A film with its surfaces parallel to the (100) planes of YFe4Ge2 (≈7 Å thick, Ge → Sn substitution at the outermost Ge sites) was studied in BEEF-vdW, where its electronic DOS in a window of about ±0.2 eV centered on the Fermi energy equals 0.967 states/eV per atom, its spin polarization near the Fermi level equals -15.67 % and its largest single-site spin moment (m_max) equals 2.045 Bohr magnetons.

A Fe_Mn center in phi-Mn3Al10 (1-in-6 replacement) was studied in HSE06 (remark: doubtful: it includes the strain energy of another functional's geometry), where its ΔE_sub equals -0.60 eV.